First-principles data

hexagonal TiMg2 in P6/mmm, No. 191
functional: PBEsol
resistivity times mean free path, ρλ (mean over directions): 10.89 10⁻¹⁶ Ω m²
resistivity times mean free path, ρλ (in the basal plane): 14.45 10⁻¹⁶ Ω m²
resistivity times mean free path, ρλ (along c): 7.301 10⁻¹⁶ Ω m²
Poisson's ratio (Hill average): 0.273
longitudinal speed of sound in a polycrystal: 6.126 km/s
transverse speed of sound in a polycrystal: 3.421 km/s

tetragonal RuRhGa2 in P4/mmm, No. 123
functional: PBEsol
resistivity times mean free path, ρλ (mean over directions): 11.52 10⁻¹⁶ Ω m²
resistivity times mean free path, ρλ (in the basal plane): 11.45 10⁻¹⁶ Ω m²
resistivity times mean free path, ρλ (along c): 11.66 10⁻¹⁶ Ω m²
Poisson's ratio (Hill average): 0.303
longitudinal speed of sound in a polycrystal: 5.771 km/s
transverse speed of sound in a polycrystal: 3.070 km/s

HfPdGa2 in P4/mmm
functional: PBEsol
resistivity times mean free path, ρλ (mean over directions): 10.46 10⁻¹⁶ Ω m²
resistivity times mean free path, ρλ (in the basal plane): 9.823 10⁻¹⁶ Ω m²
resistivity times mean free path, ρλ (along c): 12.03 10⁻¹⁶ Ω m²
Poisson's ratio (Hill average): 0.318
longitudinal speed of sound in a polycrystal: 4.464 km/s
transverse speed of sound in a polycrystal: 2.307 km/s

tetragonal TiZn2Sn in P4/mmm, No. 123
functional: PBEsol
resistivity times mean free path, ρλ (mean over directions): 15.47 10⁻¹⁶ Ω m²
resistivity times mean free path, ρλ (in the basal plane): 15.32 10⁻¹⁶ Ω m²
resistivity times mean free path, ρλ (along c): 15.79 10⁻¹⁶ Ω m²
Poisson's ratio (Hill average): 0.252
longitudinal speed of sound in a polycrystal: 5.029 km/s
transverse speed of sound in a polycrystal: 2.895 km/s

trigonal HfVW in P3m1, No. 156
functional: PBEsol
resistivity times mean free path, ρλ (mean over directions): 8.251 10⁻¹⁶ Ω m²
resistivity times mean free path, ρλ (in the basal plane): 9.887 10⁻¹⁶ Ω m²
resistivity times mean free path, ρλ (along c): 6.199 10⁻¹⁶ Ω m²
Poisson's ratio (Hill average): 0.400

tetragonal HfCuAg in I4mm, No. 107
functional: PBEsol
resistivity times mean free path, ρλ (mean over directions): 19.18 10⁻¹⁶ Ω m²
resistivity times mean free path, ρλ (in the basal plane): 14.97 10⁻¹⁶ Ω m²
resistivity times mean free path, ρλ (along c): 43.80 10⁻¹⁶ Ω m²
Poisson's ratio (Hill average): 0.399

Y2Ga in I4/mmm
functional: PBEsol
resistivity times mean free path, ρλ (mean over directions): 20.68 10⁻¹⁶ Ω m²
resistivity times mean free path, ρλ (in the basal plane): 15.98 10⁻¹⁶ Ω m²
resistivity times mean free path, ρλ (along c): 50.22 10⁻¹⁶ Ω m²
Poisson's ratio (Hill average): 0.252
longitudinal speed of sound in a polycrystal: 4.378 km/s
transverse speed of sound in a polycrystal: 2.522 km/s

tetragonal LaYAgCu in P4mm, No. 99
functional: PBEsol
resistivity times mean free path, ρλ (mean over directions): 11.98 10⁻¹⁶ Ω m²
resistivity times mean free path, ρλ (in the basal plane): 10.27 10⁻¹⁶ Ω m²
resistivity times mean free path, ρλ (along c): 17.97 10⁻¹⁶ Ω m²
Poisson's ratio (Hill average): 0.351
longitudinal speed of sound in a polycrystal: 3.648 km/s
transverse speed of sound in a polycrystal: 1.746 km/s

AgNiZn2 in P4/mmm, on the lattice of RhNiZn2
functional: r2SCAN
resistivity times mean free path, ρλ (mean over directions): 7.528 10⁻¹⁶ Ω m²
resistivity times mean free path, ρλ (in the basal plane): 7.345 10⁻¹⁶ Ω m²
resistivity times mean free path, ρλ (along c): 7.924 10⁻¹⁶ Ω m²

tetragonal MgMoCu2 in P4/mmm, No. 123
functional: PBEsol
resistivity times mean free path, ρλ (mean over directions): 9.997 10⁻¹⁶ Ω m²
resistivity times mean free path, ρλ (in the basal plane): 8.021 10⁻¹⁶ Ω m²
resistivity times mean free path, ρλ (along c): 19.71 10⁻¹⁶ Ω m²
Poisson's ratio (Hill average): 0.301
longitudinal speed of sound in a polycrystal: 5.391 km/s
transverse speed of sound in a polycrystal: 2.878 km/s

tetragonal Hf2ZrNi in P4/mmm, No. 123
functional: PBEsol
resistivity times mean free path, ρλ (mean over directions): 11.68 10⁻¹⁶ Ω m²
resistivity times mean free path, ρλ (in the basal plane): 12.19 10⁻¹⁶ Ω m²
resistivity times mean free path, ρλ (along c): 10.77 10⁻¹⁶ Ω m²
Poisson's ratio (Hill average): 0.311
longitudinal speed of sound in a polycrystal: 4.209 km/s
transverse speed of sound in a polycrystal: 2.206 km/s

hexagonal ScCdGa in P-6m2, No. 187
functional: PBEsol
resistivity times mean free path, ρλ (mean over directions): 11.97 10⁻¹⁶ Ω m²
resistivity times mean free path, ρλ (in the basal plane): 13.73 10⁻¹⁶ Ω m²
resistivity times mean free path, ρλ (along c): 9.525 10⁻¹⁶ Ω m²
Poisson's ratio (Hill average): 0.246
longitudinal speed of sound in a polycrystal: 4.765 km/s
transverse speed of sound in a polycrystal: 2.765 km/s

tetragonal SrMg2Y in P4/mmm, No. 123
functional: PBEsol
resistivity times mean free path, ρλ (mean over directions): 17.34 10⁻¹⁶ Ω m²
resistivity times mean free path, ρλ (in the basal plane): 14.50 10⁻¹⁶ Ω m²
resistivity times mean free path, ρλ (along c): 28.50 10⁻¹⁶ Ω m²
Poisson's ratio (Hill average): 0.269

tetragonal MgNi2In in P4/mmm, No. 123
functional: PBEsol
resistivity times mean free path, ρλ (mean over directions): 8.131 10⁻¹⁶ Ω m²
resistivity times mean free path, ρλ (in the basal plane): 8.246 10⁻¹⁶ Ω m²
resistivity times mean free path, ρλ (along c): 7.911 10⁻¹⁶ Ω m²
Poisson's ratio (Hill average): 0.340
longitudinal speed of sound in a polycrystal: 4.882 km/s
transverse speed of sound in a polycrystal: 2.402 km/s

Ti2ZrZn in P4mm
functional: PBEsol
resistivity times mean free path, ρλ (mean over directions): 11.15 10⁻¹⁶ Ω m²
resistivity times mean free path, ρλ (in the basal plane): 9.480 10⁻¹⁶ Ω m²
resistivity times mean free path, ρλ (along c): 17.23 10⁻¹⁶ Ω m²
Poisson's ratio (Hill average): 0.333
longitudinal speed of sound in a polycrystal: 5.321 km/s
transverse speed of sound in a polycrystal: 2.664 km/s

tetragonal Zr2PdIn in P4/mmm, No. 123
functional: PBEsol
resistivity times mean free path, ρλ (mean over directions): 12.46 10⁻¹⁶ Ω m²
resistivity times mean free path, ρλ (in the basal plane): 11.91 10⁻¹⁶ Ω m²
resistivity times mean free path, ρλ (along c): 13.74 10⁻¹⁶ Ω m²
Poisson's ratio (Hill average): 0.328
longitudinal speed of sound in a polycrystal: 4.604 km/s
transverse speed of sound in a polycrystal: 2.330 km/s

tetragonal TiRuPdGa in I-4m2, No. 119
functional: PBEsol
resistivity times mean free path, ρλ (mean over directions): 15.50 10⁻¹⁶ Ω m²
resistivity times mean free path, ρλ (in the basal plane): 136.4 10⁻¹⁶ Ω m²
resistivity times mean free path, ρλ (along c): 5.589 10⁻¹⁶ Ω m²
Poisson's ratio (Hill average): 0.321
longitudinal speed of sound in a polycrystal: 5.785 km/s
transverse speed of sound in a polycrystal: 2.968 km/s

tetragonal HfZr2Al in I4/mmm, No. 139
functional: PBEsol
resistivity times mean free path, ρλ (mean over directions): 12.43 10⁻¹⁶ Ω m²
resistivity times mean free path, ρλ (in the basal plane): 10.16 10⁻¹⁶ Ω m²
resistivity times mean free path, ρλ (along c): 22.41 10⁻¹⁶ Ω m²
Poisson's ratio (Hill average): 0.281
longitudinal speed of sound in a polycrystal: 4.763 km/s
transverse speed of sound in a polycrystal: 2.628 km/s

BaPdZn2 in R3m
functional: PBEsol
resistivity times mean free path, ρλ (mean over directions): 13.03 10⁻¹⁶ Ω m²
resistivity times mean free path, ρλ (in the basal plane): 11.12 10⁻¹⁶ Ω m²
resistivity times mean free path, ρλ (along c): 19.88 10⁻¹⁶ Ω m²
Poisson's ratio (Hill average): 0.341
longitudinal speed of sound in a polycrystal: 3.402 km/s
transverse speed of sound in a polycrystal: 1.673 km/s

tetragonal MgScTa in I4mm, No. 107
functional: PBEsol
resistivity times mean free path, ρλ (mean over directions): 22.26 10⁻¹⁶ Ω m²
resistivity times mean free path, ρλ (in the basal plane): 17.26 10⁻¹⁶ Ω m²
resistivity times mean free path, ρλ (along c): 52.94 10⁻¹⁶ Ω m²
Poisson's ratio (Hill average): 0.309
longitudinal speed of sound in a polycrystal: 4.213 km/s
transverse speed of sound in a polycrystal: 2.214 km/s

tetragonal HfZrMoAu in P4mm, No. 99
functional: PBEsol
resistivity times mean free path, ρλ (mean over directions): 10.28 10⁻¹⁶ Ω m²
resistivity times mean free path, ρλ (in the basal plane): 10.25 10⁻¹⁶ Ω m²
resistivity times mean free path, ρλ (along c): 10.32 10⁻¹⁶ Ω m²
Poisson's ratio (Hill average): 0.362
longitudinal speed of sound in a polycrystal: 4.203 km/s
transverse speed of sound in a polycrystal: 1.955 km/s

tetragonal HfZrCuZn in P4mm, No. 99
functional: PBEsol
resistivity times mean free path, ρλ (mean over directions): 11.85 10⁻¹⁶ Ω m²
resistivity times mean free path, ρλ (in the basal plane): 10.97 10⁻¹⁶ Ω m²
resistivity times mean free path, ρλ (along c): 14.11 10⁻¹⁶ Ω m²
Poisson's ratio (Hill average): 0.375
longitudinal speed of sound in a polycrystal: 4.216 km/s
transverse speed of sound in a polycrystal: 1.884 km/s

ZrPtPd2 in P4/mmm
functional: PBEsol
resistivity times mean free path, ρλ (mean over directions): 44.97 10⁻¹⁶ Ω m²
resistivity times mean free path, ρλ (in the basal plane): 42.15 10⁻¹⁶ Ω m²
resistivity times mean free path, ρλ (along c): 51.92 10⁻¹⁶ Ω m²
Poisson's ratio (Hill average): 0.302
longitudinal speed of sound in a polycrystal: 5.116 km/s
transverse speed of sound in a polycrystal: 2.724 km/s

tetragonal Ir2CuAl in P4mm, No. 99
functional: PBEsol
resistivity times mean free path, ρλ (mean over directions): 8.795 10⁻¹⁶ Ω m²
resistivity times mean free path, ρλ (in the basal plane): 6.343 10⁻¹⁶ Ω m²
resistivity times mean free path, ρλ (along c): 38.78 10⁻¹⁶ Ω m²
Poisson's ratio (Hill average): 0.319
longitudinal speed of sound in a polycrystal: 5.026 km/s
transverse speed of sound in a polycrystal: 2.593 km/s